PtCuSb (space group Cmce), (001) slab, 9.7 Å thin film
functional: hybrid DFT (HSE06)
work function: 4.77 eV

trinickel boride (space group Cmcm), (100) slab, 4.1 Å thin film
functional: hybrid DFT (HSE06)
work function: 4.82 eV

Zr6N5O (space group C2/m), (010) surface, 4.8 Å film
functional: DFT (r2SCAN)
work function: 3.48 eV

RhRu5 (space group P-6m2), (11-20) slab, 4.0 Å thin film
functional: SOGGA
work function: 4.49 eV

Ag3SeF2 (space group Immm), (010) slab, 10.3 Å thin film
functional: DFT (r2SCAN)
work function: 5.26 eV

In3PdSc4, (110)-oriented film, approximately 9 Å thick, indexed in the ordered unit cell, with Al on the outermost In sites
functional: HSE12s
work function: 3.73 eV

Ga2AgPd2Sc (space group P-3m1), (11-20) slab, 8.8 Å thin film
functional: DFT-PBEsol
work function: 4.46 eV

Ti3Cu4Al2 (space group P-3m1), (11-20) surface, 8.5 Å film
functional: DFT (r2SCAN)
work function: 4.30 eV

CsK2Au2 (space group Cmc21), (100) surface, 10.3 Å film
functional: EV93
work function: 2.10 eV

Zn3Au2 (space group Fdd2), (100) slab, 4.6 Å thin film
functional: DFT (r2SCAN)
remark: doubtful
work function: 4.56 eV

GaRh2V (space group P4/mmm), (110) slab, 3.9 Å thin film
functional: r2SCAN+SOC
work function: 4.61 eV

WSi2C3 (space group I-4m2), (100) slab, 9.3 Å thin film
functional: DFT-PBEsol
work function: 5.08 eV

Al4Cu3Co (space group P4/mmm), (110) slab, 8.2 Å thin film
functional: r2SCAN+rVV10
work function: 4.75 eV

CuAuSr2 (space group P2_1/m), (100) slab, 11.5 Å thin film
functional: vdW-DF
work function: 2.10 eV

ordered Ba0.5Ca0.5As (space group P-6m2), (11-20) slab, 14.2 Å thin film
functional: DFT (r2SCAN)
remark: doubtful
work function: 2.71 eV

YCaTeSe (space group R3m), (11-20) slab, 6.3 Å thin film
functional: DFT-PBEsol
work function: 2.91 eV